| Formula | System | Method | Remark | Cross section at the 1st of 3 maxima in the O K-edge NEXAFS spectrum [Mb] | O K-edge XANES peak height (absolute cross section, 2nd of 3 peaks) [Mb] | σ_abs at the 3rd of 3 O K-edge peaks [Mb] |
|---|---|---|---|---|---|---|
| InGaZnO4 in the amorphous phase | O atom (of a hydroxyl; neighbours Ga at 1.88 Å (which has 4 O), Zn at 2.06 Å (5 O); H at 0.992 Å; 0.99 Å from the defect) at interstitial H (charge +1; as a hydroxyl; nearest metals Zn at 2.3 Å, Ga at 2.4 Å, Zn at 2.8 Å, In at 3.0 Å and Ga at 3.1 Å), 1 eV broadening, energy scale calibrated to ZnO's measured peak | LAK with a full core hole on r2SCAN geometries | not checked against measurements; a learned potential made the glass; the structure isn't a minimum in HSE06; includes a lasting rearrangement of the glass | 0.97 | 1.35 | 1.16 |